| Compound | Space group | Theory | DOS at the Fermi level [per eV per atom] |
|---|---|---|---|
| ZrTi2Nb | P4/mmm | r2SCAN | 0.97 |
| Ag₅Se₂F₂ | C2/m, monoclinic | r2SCAN | 0.35 |
| Sc-Ir-Ga compound Sc₈IrGa₂ | C2/m, monoclinic | r2SCAN | 0.44 |
| FeNiRhZn | F-43m | r2SCAN | 0.75 |
| Mg-Zr-Au compound MgZrAu₂ | Fm3̄m, cubic | r2SCAN | 0.46 |
| AcCmN₂ | R3̄m, rhombohedral | r2SCAN | 0.045 |
| Cu5ZnIn2 | P4/mmm | r2SCAN | 0.22 |
| Ca-Ag-Zn-In compound CaAgZnIn | F4̄3m, cubic | r2SCAN | 0.29 |
| SrZn2Al3 | P6/mmm | r2SCAN | 0.42 |
| Mg3Hf2In3 | Pmmm | r2SCAN | 0.35 |
| Y-Zn-Ga compound Y₂ZnGa₉ | P4/mmm, tetragonal | r2SCAN | 0.30 |
| Mo-Pt-Ga compound MoPt₆Ga | P4/mmm, tetragonal | r2SCAN | 0.53 |
| La-Pd-Au-Sn compound La₂Pd₃AuSn₄ | P4̄m2, tetragonal | r2SCAN | 0.45 |
| sodium scandium fluoride Na₃ScF₇ | Cm, monoclinic | r2SCAN | 0.095 |
| Ta-Ni-Pd compound Ta₂Ni₃Pd₄ | C2/m, monoclinic | r2SCAN | 0.55 |
| bismuth copper sulfide BiCu₂S₃ | Fdd2, orthorhombic | r2SCAN | 0.66 |
| Ba2Pd3Zn | Pmm2 | r2SCAN | 0.40 |
| Nb-W-Mo compound NbWMo₂ | Fm3̄m, cubic | r2SCAN | 0.49 |
| orthorhombic YNiO₃ perovskite | - | r2SCAN+U | 0.12 |
| Ta4MnSi | P4/mcc | r2SCAN | 0.79 |
| Y-Pt-Ga compound YPt₂Ga₃ | C2/m, monoclinic | r2SCAN | 0.41 |
| tungsten palladium boride W₃PdB₃ | Cmcm, orthorhombic | r2SCAN | 0.28 |
| hafnium zinc silicide HfZnSi | Pnma, orthorhombic | r2SCAN | 0.15 |
| MnNi8Al2 | C2/m | r2SCAN | 0.65 |